Calculated properties

## Ag1 F8 Lu1 Sr2 in #139
DFT-r2SCAN results
remark: doubtful
reciprocal of the direction-averaged inverse hole effective mass: 7.908 m_0